monoclinic Fe5O21Sr9W in No. 12 by r2SCAN+U → theoretical band gap 0.00 eV
monoclinic Al4Cd5S11 in No. 5 by HSE → theoretical band gap 3.27 eV
NaTaW3O12 in C2/c by HSE → theoretical band gap 4.42 eV
triclinic Hf6O14Te in No. 2 by HSE → theoretical band gap 4.48 eV
hexagonal B2Hf2In3 in No. 187 by r²SCAN → theoretical band gap 0.00 eV
orthorhombic LuO4Pu in No. 70 by HSE → theoretical band gap 2.26 eV
monoclinic Ga15N16Ru in No. 8 by HSE → theoretical band gap 1.41 eV
monoclinic N20TaTi8W11 in No. 6 by r²SCAN → theoretical band gap 0.00 eV
orthorhombic Al3F11H4Rb6 in No. 47 by r²SCAN → theoretical band gap 4.36 eV
tetragonal AlCuHg2Se4 in No. 82 by HSE → theoretical band gap 0.88 eV
rhombohedral Al5O12Rh3 in No. 146 by HSE → theoretical band gap 3.82 eV
monoclinic Ir2S2SnTe in No. 4 by HSE → theoretical band gap 0.28 eV